{"compound": "a-AlBO3 deposited on InGaAs2", "method": "DFT (r2SCAN)", "remark": "a learned potential made the glass; this method failed its lab check", "insulator density [g cm⁻³]": 2.265, "ion-clamped dielectric constant of the insulator": 2.307}
{"compound": "a-Ti0.6Zr0.4O2 deposited on ML MoTe2", "method": "DFT (r2SCAN)", "remark": "a learned potential made the glass; this method failed its lab check", "insulator density [g cm⁻³]": 4.085, "ion-clamped dielectric constant of the insulator": 4.584}
{"compound": "a-Hf0.7Si0.3O2 deposited on GaN", "method": "DFT (r2SCAN)", "remark": "a learned potential made the glass", "insulator density [g cm⁻³]": 6.655, "ion-clamped dielectric constant of the insulator": 3.374}
{"compound": "a-Al0.5Ta0.5O1.45N0.36 deposited on GaN", "method": "DFT (r2SCAN)", "remark": "a learned potential made the glass", "insulator density [g cm⁻³]": 5.864, "ion-clamped dielectric constant of the insulator": 3.934}
{"compound": "a-Ga0.9Hf0.1O1.33N0.15 deposited on Ge", "method": "DFT (r2SCAN)", "remark": "a learned potential made the glass; this method failed its lab check", "insulator density [g cm⁻³]": 5.635, "ion-clamped dielectric constant of the insulator": 3.754}
{"compound": "a-Si0.8B0.2O0.76N0.76 deposited on GaN", "method": "DFT (r2SCAN)", "remark": "a learned potential made the glass", "insulator density [g cm⁻³]": 2.356, "ion-clamped dielectric constant of the insulator": 2.788}
{"compound": "a-Nd2O3 deposited on InP", "method": "DFT (r2SCAN)", "remark": "a learned potential made the glass; this method failed its lab check", "insulator density [g cm⁻³]": 6.466, "ion-clamped dielectric constant of the insulator": 4.085}
{"compound": "a-ZrO2 deposited on AlGaAs2", "method": "DFT (r2SCAN)", "remark": "a learned potential made the glass; this method failed its lab check", "insulator density [g cm⁻³]": 5.262, "ion-clamped dielectric constant of the insulator": 4.525}
{"compound": "a-Ta0.7Lu0.3O2.2 deposited on 4H-SiC", "method": "DFT (r2SCAN)", "remark": "a learned potential made the glass", "insulator density [g cm⁻³]": 7.775, "ion-clamped dielectric constant of the insulator": 3.894}
{"compound": "a-Ga2O3 deposited on In2AsP", "method": "DFT (r2SCAN)", "remark": "a learned potential made the glass; this method failed its lab check", "insulator density [g cm⁻³]": 4.987, "ion-clamped dielectric constant of the insulator": 3.396}
{"compound": "a-BeHfO3 deposited on InGaAs2", "method": "DFT (r2SCAN)", "remark": "a learned potential made the glass; this method failed its lab check", "insulator density [g cm⁻³]": 7.036, "ion-clamped dielectric constant of the insulator": 3.651}
{"compound": "a-Zr0.7La0.3O1.85 deposited on 4H-SiC", "method": "DFT (r2SCAN)", "remark": "a learned potential made the glass", "insulator density [g cm⁻³]": 5.411, "ion-clamped dielectric constant of the insulator": 4.270}
{"compound": "amorphous Ti0.6Zr0.4O2 on InGaAs2", "method": "DFT (r2SCAN)", "remark": "a learned potential made the glass; this method failed its lab check", "insulator density [g cm⁻³]": 4.085, "ion-clamped dielectric constant of the insulator": 4.584}
{"compound": "a-Al0.5Ti0.5O1.07N0.46 deposited on Ge7Sn", "method": "DFT (r2SCAN)", "remark": "a learned potential made the glass; this method failed its lab check", "insulator density [g cm⁻³]": 3.315, "ion-clamped dielectric constant of the insulator": 4.625}
{"compound": "amorphous La0.7Ti0.3O1.41N0.16 on GaN", "method": "DFT (r2SCAN)", "remark": "a learned potential made the glass", "insulator density [g cm⁻³]": 5.405, "ion-clamped dielectric constant of the insulator": 4.403}
{"compound": "amorphous Zr0.7La0.3O1.13N0.48 on 4H-SiC", "method": "DFT (r2SCAN)", "remark": "a learned potential made the glass", "insulator density [g cm⁻³]": 5.492, "ion-clamped dielectric constant of the insulator": 5.115}